First-principles data

crystal; space group; case; theory; remark; result
Ba5Ta4O15; P-3m1; interstitial Ta, in the growth that favours it most; r2SCAN with HSE06 band edges; further charges may be stable; "formation energy with Fermi level at valence band top (charge +5) -16.23 eV; formation energy with Fermi level at valence band top (charge +4) -12.85 eV; formation energy with Fermi level at valence band top (charge +3) -9.61 eV; formation energy with Fermi level at valence band top (charge +2) -5.29 eV"
Mg2ZnSe2S; Cmc21; Li on Zn's site, in the growth that favours it most; r2SCAN with HSE06 band edges; further charges may be stable; "formation energy with Fermi level at valence band top (charge +1) 1.86 eV; formation energy with Fermi level at valence band top (charge 0) 1.00 eV; formation energy with Fermi level at valence band top (charge -1) 1.86 eV"